DFT results

## orthorhombic ordered Ba0.5Ca0.5H2 (#31)
PBE+D3(BJ) results
electron band mass: 1.03 m0

## tetragonal ordered PbS0.6Te0.4 (#119)
PBE results
remark: doubtful
electron band mass: 0.66 m0

## rutile MnF2 (#136), on the lattice of FeF2
PBEsol results
electron band mass: 0.51 m0

## orthorhombic Ti2N2O (#36), +0.75% biaxial strain in the (010) plane
PBEsol results
remark: doubtful: the k-points may have missed a band edge, or a crossing of bands
electron band mass: 0.94 m0

## Cd2SSe (R3m), +1.5% biaxial strain in the (0001) plane, other dimensions held
PBEsol results
electron band mass: 0.07 m0

## orthorhombic TaScO4 (#36)
r2SCAN results
remark: doubtful
electron band mass: 2.11 m0

## LuTaO4 (Cmmm)
PBE results
remark: doubtful
electron band mass: 0.94 m0

## orthorhombic GeSi2O6 (#21), +2% uniaxial strain along [010]
PBE results
electron band mass: 0.54 m0

## cubic SnTiBa2O6 (#225)
LDA results
electron band mass: 0.47 m0

## tetragonal InNaTe2 (#140)
PBEsol+D3(BJ) results
electron band mass: 0.24 m0

## monoclinic Cu7InO4 (#12)
PBE results
electron band mass: 0.22 m0

## orthorhombic Ti2LaKO6 (#38), +2% uniaxial strain along [100]
PBEsol results
remark: doubtful
electron band mass: 0.60 m0

## TaNbV2O10 (Pm), +1% biaxial strain in the (100) plane, other dimensions held
WC results
electron band mass: 1.19 m0

## orthorhombic AgNO2 (#44), -1.2% uniaxial strain along [100]
r2SCAN+D3(BJ) results
electron band mass: 1.61 m0

## tetragonal ordered Sn0.5Ge0.5Se2 (#82), +1.5% biaxial strain in the (001) plane, other dimensions held
MS2 results
electron band mass: 0.32 m0

## monoclinic Li4SbNbO6 (#5)
PBE results
remark: doubtful
electron band mass: 3.47 m0

## tetragonal CdF2 (#136)
PBE results
electron band mass: 0.42 m0
observed: CdF2 (Fm-3m): electron mass 0.4 m_e

## tetragonal AlInYN3 (#107)
mBJ results
electron band mass: 0.19 m0

## rhombohedral VInC2 (#160)
AM05 results
electron band mass: 0.72 m0

## SnSi4C5 (P3m1)
GFN1-xTB (tight binding) results
electron band mass: 0.78 m0

## orthorhombic ordered Sn0.75Ge0.25O2 (#65), +2% uniaxial strain along [010]
r2SCAN+rVV10 results
electron band mass: 0.21 m0

## monoclinic Li4GeCS6 (#8)
PBE results
remark: doubtful
electron band mass: 0.72 m0

## HfSiO4 (I-4m2)
PBE results
remark: doubtful
electron band mass: 1.13 m0

## tetragonal Zr2PbBaO6 (#107), +0.5% uniaxial strain along [100]
PBEsol results
electron band mass: 0.57 m0

## orthorhombic Ti2ZrHfO8 (#21)
r2SCAN results
electron band mass: 0.86 m0

## monoclinic Mo2W2STe7 (#6), +1% uniaxial strain along [100]
rev-vdW-DF2 results
electron band mass: 0.60 m0

## wurtzite AlN (P63mc), +3% uniaxial strain along [11-20], other dimensions held
PBE results
electron band mass: 0.29 m0

## cubic Li8S3O (#221)
revPBE results
electron band mass: 0.47 m0

## InB3N4 (Imm2), at 3 GPa
mBJ results
electron band mass: 0.51 m0

## tetragonal BScN2 (#115)
LDA results
electron band mass: 0.66 m0

## monoclinic MgGeO2 (#6)
r2SCAN results
electron band mass: 0.40 m0

## double perovskite BiCuCs2Cl6, at 8 GPa
PBEsol results
electron band mass: 0.38 m0